AuSiP (R3m); r2SCAN with spin–orbit coupling (remark: The undoped crystal's own electrons and holes change the coefficient by 10 μV/K or more up to 10¹⁹ per cm³ at 900 K, and the second set's often at heavier doping and lower temperature too. Those values hang on the gap, and on giving electrons and holes the same relaxation time. r2SCAN usually makes a gap too narrow. HSE06 gives these bands a gap of 1.34 eV); n_i at 600 K: 8.5e+15 per cm³; n_i at 900 K: 4.2e+17 per cm³
Ag₂HgSiSe₃S (Cm); r2SCAN with spin–orbit coupling (remark: The undoped crystal's own electrons and holes change the coefficient by 10 μV/K or more up to 10¹⁸ per cm³ at 600 K and up to 10¹⁹ at 900 K, and the second set's often at heavier doping and lower temperature too. Those values, of which some even have their sign reversed, hang on the gap, and on giving electrons and holes the same relaxation time. r2SCAN usually makes a gap too narrow. HSE06 gives these bands a gap of 1.21 eV); n_i at 600 K: 5.3e+16 per cm³; n_i at 900 K: 9.4e+17 per cm³
Pt₃Ga₇ (Im-3m); r2SCAN with spin–orbit coupling (remark: The undoped crystal's own electrons and holes change the coefficient by 10 μV/K or more up to 10²¹ per cm³ at 300 K, up to 10²¹ at 600 K and up to 10²¹ at 900 K, and the second set's often at heavier doping and lower temperature too. Those values, of which some even have their sign reversed, hang on the overlap, and on giving electrons and holes the same relaxation time. HSE06 gives these bands no gap); n_i at room temperature: 2.7e+21 per cm³; n_i at 600 K: 2.7e+21 per cm³; n_i at 900 K: 2.8e+21 per cm³
GeIr₂Se₅ (P2/m); r2SCAN with spin–orbit coupling (remark: The undoped crystal's own electrons and holes change the coefficient by 10 μV/K or more up to 10¹⁸ per cm³ at 600 K and up to 10¹⁹ at 900 K, and the second set's often at heavier doping and lower temperature too. Those values, of which some even have their sign reversed, hang on the gap, and on giving electrons and holes the same relaxation time. r2SCAN usually makes a gap too narrow. HSE06 gives these bands a gap of 1.30 eV); n_i at 600 K: 1.2e+17 per cm³; n_i at 900 K: 2.8e+18 per cm³
ZnP (Pbca); r2SCAN with spin–orbit coupling (remark: The undoped crystal's own electrons and holes change the coefficient by 10 μV/K or more up to 10¹⁸ per cm³ at 900 K, and the second set's often at heavier doping and lower temperature too. Those values hang on the gap, and on giving electrons and holes the same relaxation time. r2SCAN usually makes a gap too narrow. HSE06 gives these bands a gap of 1.41 eV); n_i at 600 K: 2.7e+15 per cm³; n_i at 900 K: 1.6e+17 per cm³
AuS (C2/m); HSE06 with spin–orbit coupling; n_i at 600 K: 5.2e+15 per cm³; n_i at 900 K: 2.6e+17 per cm³
Pd3PtS4 (P42/m); HSE06 with spin–orbit coupling; n_i at 600 K: 6.7e+16 per cm³; n_i at 900 K: 1.5e+18 per cm³
CuIrSiS₄ (Imma); r2SCAN with spin–orbit coupling (remark: The undoped crystal's own electrons and holes change the coefficient by 10 μV/K or more up to 10¹⁸ per cm³ at 900 K, and the second set's often at heavier doping and lower temperature too. Those values hang on the gap, and on giving electrons and holes the same relaxation time. r2SCAN usually makes a gap too narrow. HSE06 gives these bands a gap of 2.05 eV); n_i at 900 K: 4e+16 per cm³
Ga₂SbP (P-4m2); HSE06 with spin–orbit coupling; n_i at 600 K: 1e+16 per cm³; n_i at 900 K: 2.5e+17 per cm³
HfNiSi (Pnma); HSE06 with spin–orbit coupling; n_i at room temperature: 1.1e+20 per cm³; n_i at 600 K: 1.6e+20 per cm³; n_i at 900 K: 2.8e+20 per cm³
alpha-AgSbS2 (C2/c); r2SCAN with spin–orbit coupling; n_i at 900 K: 1.9e+16 per cm³
Sr₆P₃N (R-3); r2SCAN with spin–orbit coupling (remark: The undoped crystal's own electrons and holes change the coefficient by 10 μV/K or more up to 10¹⁹ per cm³ at 900 K, and the second set's often at heavier doping and lower temperature too. Those values hang on the gap, and on giving electrons and holes the same relaxation time. r2SCAN usually makes a gap too narrow. HSE06 gives these bands a gap of 1.54 eV; The holes are so heavy that they may hop rather than move in bands, which the calculation assumes); n_i at 900 K: 1e+17 per cm³
Hf3N4 (C2/m); HSE06 with spin–orbit coupling; n_i at 900 K: 1.4e+15 per cm³
TmCuPb (P63mc); hybrid DFT (HSE06); n_i at room temperature: 5.3e+20 per cm³; n_i at 600 K: 5.4e+20 per cm³; n_i at 900 K: 5.8e+20 per cm³
chalcopyrite silver gallium ditelluride; r2SCAN with spin–orbit coupling (remark: The undoped crystal's own electrons and holes change the coefficient by 10 μV/K or more up to 10¹⁸ per cm³ at 900 K, and the second set's often at heavier doping and lower temperature too. Those values hang on the gap, and on giving electrons and holes the same relaxation time. r2SCAN usually makes a gap too narrow. HSE06 gives these bands a gap of 1.05 eV); n_i at 600 K: 1.6e+16 per cm³; n_i at 900 K: 2.9e+17 per cm³
AgAuIn₂O₄ (P-6m2); HSE06 with spin–orbit coupling; n_i at 600 K: 4e+17 per cm³; n_i at 900 K: 4.5e+18 per cm³